First-principles data

Formula, Symmetry, System, Functional, Density of states within about 0.2 eV of the Fermi level [states/eV per atom]
LaBi₂Sb₂ (lanthanum bismuth antimonide), #63, "(100) surface plane, 9.0-Å-thick slab", DFT (r2SCAN), 0.542